First-principles data

[SOGGA] Zn4CdSe2Te3 (Cm, No. 8), phosphorus at the tellurium position (next to 3 Cd and 1 Zn), 1-in-9 replacement (remark: doubtful): cell spin magnetic moment = 0.500 μB, maximum site-projected spin moment = 0.067 μB
[r2SCAN+rVV10] Ca2Ir2Al3 (C2/m), (100) surface, 9.4 Å film: surface energy γ = 1.56 J/m2
[OFR2] Ag2CdGeSe3Te (Cm), Bi substituting for Ge, 1 in 4: calculated HOMO-LUMO gap = 0.000 eV
[DFT-r2SCAN] Cu2HfS2Se (C2/m): volume = 19.8 Å³/atom
[SOGGA] AgNi2Sc (P4/mmm, No. 123): DOS within ~0.4 eV of E_F = 0.411 states/eV per atom
[DFT-r2SCAN] In5NAs4 (Imm2), Fe substituting for In (next to 2 N), 1 in 15: energy of substitution = 1.43 eV
[DFT-r2SCAN] altaite (lead(II) telluride), gold at the lead position, 1-in-16 replacement: unit-cell edge length a = 6.483 Å, average nearest-neighbor distance at the 6-coordinate dopant site = 3.087 Å, lattice volume change on a per-atom basis = -2.389 %
[MACE-MPA-0 (machine-learned potential)] GaMn6ZrGe5 (P-6m2, No. 187), silicon at the germanium position (site 4 of 4), 1-in-15 replacement: energy of substitution = -0.14 eV
[DFT-HSE06] AgScSe2 (P2_12_12_1, No. 19), (001) slab, 19.6 Å thick film: calculated E_g^dir = 1.760 eV
[DFT-HSE06] tin sesquisulfide, 2D sheet: E_vac − E_CBM = 4.40 eV
[DFT-PBEsol] Ni6PdPt (P4/mmm, No. 123): DOS within ~0.4 eV of E_F = 1.492 states/eV per atom, spin polarisation of the electronic states near the Fermi level = -56.14 %, maximum site-projected spin moment = 0.739 μB
[PET-MAD-S 1.6 (machine-learned potential)] MoW3NbC5 (P3m1, No. 156), neutral vacancy on the carbon sublattice (site 2 of 5), vs. pure elements, 40 atoms/cell: defect formation enthalpy ΔH_f = 2.34 eV
[DFT-PBEsol] L10 PtNi (P4/mmm, No. 123), lithium at the platinum position, 1-in-16 replacement: DOS within ~0.4 eV of E_F = 1.466 states/eV per atom, spin polarisation of the electronic states near the Fermi level = -32.88 %, cell spin magnetic moment = 15.36 μB, maximum site-projected spin moment = 0.687 μB
[DFT-PBEsol] MnAuAg (I4mm), (110) surface, 9.4 Å film: net spin moment = 1.37 μB per atom
[DFT-r2SCAN] BaLa3 (P4/mmm), (110) surface, 5.2 Å film: DOS within ~0.2 eV of E_F = 1.673 states/eV per atom
[DFT-HSE06] Sc2Se, (100)-oriented slab, thickness of about 7 Å, with substitution of the outermost Sc by Ag (remark: doubtful: this k-mesh is coarse for a metal): work function φ = 3.93 eV
[SevenNet-l3i5+D3(BJ) (machine-learned potential)] Bi2OS2 (C2/m, No. 12), 2D sheet, 1 layer thick: ΔH_f = -0.58 eV per atom
[BEEF-vdW] MoTiS4 (Cm, No. 8) (remark: doubtful: the gap is so narrow that the bands may be crossed or inverted): calculated E_g^dir = 0.140 eV
[DFT-PBEsol] Cu2Pt2Co (R3m, No. 160), (11-20) slab, 4.0 Å thick film: surface energy γ = 2.25 J/m2
[MS-PBEl] Zr6ScN8 (Fm-3m, No. 225), neutral nitrogen interstitial, vs. pure elements, 30 atoms/cell (remark: doubtful: it includes the strain energy of another functional's geometry): defect formation enthalpy ΔH_f = 3.51 eV
[r2SCAN+D3(BJ)] Hf2ZrSnSe8 (P2/m), S substituting for Se (site 2 of 4), 1 in 16: DOS within ~0.4 eV of E_F = 0.146 states/eV per atom
[HSEsol] Sc3Sb2Te (C2/m, No. 12), tin at the antimony position, 1-in-10 replacement: DOS within ~0.4 eV of E_F = 0.270 states/eV per atom
[DFT-HSE06] Cu5Ni2Co (Pm, No. 6), neutral nickel antisite on the copper site (next to 11 Cu and 1 Ni), 32 atoms/cell: DOS within ~0.4 eV of E_F = 0.252 states/eV per atom, spin polarisation of the electronic states near the Fermi level = -15.41 %, cell spin magnetic moment = 15.46 μB, maximum site-projected spin moment = 2.210 μB
[DFT (LDA)] CuZrSiP (P4/nmm, No. 129), (100) slab, 3.6 Å thick film (remark: doubtful: it includes the strain energy of another functional's geometry): surface energy γ = 2.01 J/m2